Calculated properties

CmCl$_3$ (P6$_3$/m, #176)
functional: HSE06
theoretical E$_g$: 5.43 eV

Mg$_2$ScAu$_4$Al (R$\bar{3}$m, #166), neutral antisite gold on the aluminum sublattice, 32-atom supercell, referenced to the pure elements
functional: PBEsol
E$_{form}$: 0.47 eV

Nb$_4$Cu$_8$Al$_3$Ga (I4/mmm, #139)
functional: r2SCAN
formation energy from the elements: -0.12 eV/atom

YRh$_2$Zn$_2$(100) (P4/mbm, #127), 18.0 Å thick layer
functional: r2SCAN-L
theoretical E$_g$: 0.00 eV

HfCoSi (I4/mmm, #139)
functional: PBEsol
bulk modulus: 186 GPa

In$_2$Al$_3$PAs$_4$(010) (Cm, #8), 6.1 Å thick layer
functional: MACE-MPA-0 (machine-learned potential)
surface energy: 0.58 J/m2

Tl$_2$ReCl$_2$Br$_4$ (C2/m, #12)
functional: HLE16
remark: not the ground state; doubtful
hole effective mass m$_h$* harmonically averaged over directions: 2.763 m_0

Au$_3$InSbBi (P2$_1$/m, #11), neutral vacant bismuth site, 24-atom supercell, referenced to the pure elements
functional: SevenNet-0 (machine-learned potential)
E$_{form}$: 0.45 eV

NbVO$_5$ (P4/nmm, #129), neutral vacant vanadium site, 28-atom supercell
functional: mBJ
total magnetic moment per cell: 5 μ_B
largest on-site spin moment: 1.066 μ_B

RuRhCoAl$_3$(11$\bar{2}$0) (P3m1, #156), 6.2 Å thick layer
functional: HSE06
remark: doubtful: it includes the strain energy of another functional's geometry
surface energy: 2.53 J/m2

SrH2PbO2Br2 (Cm), (010) surface, 4.0 Å film
functional: TM
EA: 2.29 eV

LiCa$_4$B$_3$N$_6$ (Im$\bar{3}$m, #229), silicon incorporated on the boron sublattice, 1 of 6 replaced
functional: HSE06
theoretical width of the largest electronic gap close to E$_F$: 1.463 eV
theoretical occupied-unoccupied gap: 1.463 eV
total magnetic moment per cell: 1 μ_B
largest on-site spin moment: 0.151 μ_B

Ag$_2$AlBO$_4$(100) (I$\bar{4}$, #82), 4.8 Å thick layer
functional: LDA
EA: 3.87 eV

NbCo$_3$Ni$_3$Al (Amm2, #38), neutral vacant cobalt site (site 2 of 2), 32-atom supercell
functional: PBEsol
density of states within about 0.4 eV of the Fermi energy: 1.045 states/eV per atom
spin polarization around the Fermi energy: -32.39 %
total magnetic moment per cell: 8.927 μ_B
largest on-site spin moment: 0.888 μ_B

TiMo$_3$Se$_8$ (P$\bar{6}$m2, #187), arsenic incorporated on the selenium sublattice (site 2 of 4), 1 of 24 replaced
functional: r2SCAN+D3(BJ)
substitution energy: 1.50 eV

LaY$_4$Al$_5$ (P4/mmm, #123), neutral vacant yttrium site (site 2 of 2), 40-atom supercell, referenced to the pure elements
functional: PBEsol
E$_{form}$: 1.97 eV

Mg5CrSi6O18 (P-1), middle pair
functional: r2SCAN
total magnetic moment per cell: 8 μ_B
largest on-site spin moment: 3.299 μ_B

RhAsS (Pca21), (010) surface, 5.8 Å film
functional: LDA
remark: doubtful: it includes the strain energy of another functional's geometry
surface energy: 1.61 J/m2

L12 TiCo3 (Pm-3m), Ta substituting for Ti, 1 in 8
functional: PBEsol+DMFT
largest lasting magnetic moment of any d shell in the paramagnetic regime: 0.371 μ_B
largest unscreened (instantaneous) d-shell local moment: 1.615 μ_B

Nb$_5$Te$_4$(101) (I4/m, #87), 10.3 Å thick layer
functional: r2SCAN
surface energy: 1.08 J/m2

ZrSiTe (P4/nmm), sheet, 1 layer
functional: SevenNet-l3i5+D3(BJ) (machine-learned potential)
cleavage energy E$_{cl}$: 0.89 J/m2

BaSbAs(010) (P2$_1$/m, #11), 8.5 Å thick layer
functional: PET-MAD-S 1.6 (machine-learned potential)
surface energy: 0.39 J/m2

Sc4IrNiCu2 (R-3m), neutral Sc-on-Cu antisite, 32-atom cell, from the pure elements
functional: PBEsol
E$_{form}$: 1.54 eV

Ti3In (I4/mmm), (100) surface, 4.0 Å film
functional: PBEsol
surface energy: 1.75 J/m2